Calculations on triclinic SeF [#1] with r2SCAN+rVV10 shifted to the HSE06 gap yield a n(589 nm) at 21° from c of 2.15, a 589 nm refractive index along an indicatrix axis inclined at 29° to b of 2.20 and an index of refraction at 589 nm along a principal axis tilted 5° from a of 3.36.
With r2SCAN shifted to the HSE06 gap, we obtain for rhombohedral CdSnF6 [#148] a refractive index perpendicular to the c axis at 589 nm of 1.47 and a n (E ∥ c, λ = 589 nm) of 1.48.
With r2SCAN+U+rVV10 shifted to the HSE06 gap, we obtain for triclinic CsRbCo2Cl8 [#2] a 589 nm refractive index along an indicatrix axis inclined at 46° to b of 1.87, a n(589 nm) at 36° from c of 1.90 and an index of refraction at 589 nm along a principal axis tilted 21° from a of 1.91.
Calculations on monoclinic TlGaBr4 [#14] with r2SCAN+rVV10 shifted to the HSE06 gap yield a RI at 589 nm (along b) of 2.00, a n(589 nm) at 19° from c of 2.01 and an index of refraction at 589 nm along a principal axis tilted 38° from a of 2.02.
Calculations on tetragonal K2MnAuBr6 [#87] with r2SCAN+U+rVV10 shifted to the HSE06 gap yield a refractive index perpendicular to the c axis at 589 nm of 2.64 and a n (E ∥ c, λ = 589 nm) of 1.87.
With r2SCAN+rVV10 shifted to the HSE06 gap, we obtain for monoclinic RbIn3S5 [#10] an index of refraction at 589 nm along a principal axis tilted 21° from a of 2.52, a RI at 589 nm (along b) of 2.55 and a n(589 nm) at 44° from c of 2.60.
With r2SCAN+rVV10 shifted to the HSE06 gap, we obtain for Li3Tl3CdCl8 [R-3m] a refractive index perpendicular to the c axis at 589 nm of 1.98 and a n (E ∥ c, λ = 589 nm) of 2.06.
With r2SCAN+U+rVV10 shifted to the HSE06 gap, we obtain for RbNiCrCl6 [P312] a refractive index perpendicular to the c axis at 589 nm of 1.82 and a n (E ∥ c, λ = 589 nm) of 1.78.
With r2SCAN+rVV10 shifted to the HSE06 gap, we obtain for rhombohedral NaLi2SbBr6 [#146] a refractive index perpendicular to the c axis at 589 nm of 2.21 and a n (E ∥ c, λ = 589 nm) of 2.17.
Calculations on orthorhombic CsLiHfS3 [#63] with r2SCAN shifted to the HSE06 gap yield an a-axis refractive index at 589 nm of 2.64, a RI at 589 nm (along b) of 2.30 and a n (E ∥ c, λ = 589 nm) of 2.55.
Calculations on triclinic C10H14ClMnN5O5 [#2] with r2SCAN+rVV10 shifted to the HSE06 gap yield a refractive index at 589 nm nearly normal to the bc plane of 1.58, a n(589 nm) at 41° from c of 1.87 and a 589 nm refractive index along an indicatrix axis inclined at 18° to b of 2.45.
Calculations on orthorhombic Ca2PtO4 [#65] with r2SCAN shifted to the HSE06 gap yield an a-axis refractive index at 589 nm of 1.95, a RI at 589 nm (along b) of 2.05 and a n (E ∥ c, λ = 589 nm) of 2.22.